First-principles data

compound & space group & method & second-order elastic constant C13 [GPa] & second-order elastic constant C33 [GPa] & second-order elastic constant C44 [GPa] & Hill-averaged Poisson ratio & longitudinal wave speed c_L in a polycrystal [km s⁻¹] & transverse elastic wave velocity in the polycrystal [km s⁻¹] \\
\hline
tetragonal Cu3Cl2Br & I4/mmm, #139 & GFN1-xTB (tight binding) & 53.77 & 126.5 & 17.81 & 0.359 & 4.543 & 2.128 \\